Simulation summary

Within LDA, Li3 S2 Sb1 Se2 (Fmm2) is found to have a ΔH_f of -0.83 eV per atom.

magnesium mercury telluride (Mg3HgTe4) (Pm) (in the unit cell of Cd3HgTe4) was studied in SevenNet-l3i5 (machine-learned potential), where its lowest q = 0 optical phonon frequency ν_opt (minus sign if imaginary) equals 22.78 cm^-1.

Pt3Al (Pm-3m) was studied in HSE06 (remark: without LO-TO splitting), where its ω_max(Γ) equals 217 cm^-1.

half-Heusler LaPtBi was studied in revM06, where its computed E_gap equals 0.82 eV.

Within r2SCAN, As2 Ga4 N1 Sb1 (I-4) is found to have an a of 5.514 Å, a unit-cell edge length c of 10.84 Å, a ρ_calc of 5.690 g/cm^3 and a mean NN distance of 2.203 Å.

Ba2SrZn3O6 (C2) was studied in HISS, where its CBM effective mass equals 0.40 mₑ.

zinc phosphide (ZnP2) (Pna2_1) was studied in MS-PBEl, where its ΔH_f equals -0.23 eV per atom. Measurements on ZnP2 (phase not stated) find a formation enthalpy of -101.7 kJ/mol (298 K, relative to white phosphorus).

Within OFR2, In4Al2P3As3 (P3m1) (at 4 GPa) is found to have a computed E_gap of 1.07 eV.